DFT results

| crystal | system | theory | remark | quadrupole coupling C_Q of ⁷¹Ga [MHz] |
|---|---|---|---|---|
| amorphous InGaZnO4 | Ga atom (bonded to 4 O; 3.86 Å from the defect) at an O vacancy holding two H (charge +2; as one H on metal and a hydroxyl; the missing O was bonded to 3 In and 1 Zn; nearest metals In at 1.8 Å, Zn at 2.0 Å, In at 2.4 Å, In at 2.6 Å and Ga at 3.5 Å) | HSE06 on r²SCAN geometries | such values missed their lab check; a learned potential made the glass; includes a lasting rearrangement of the glass | 10.1 |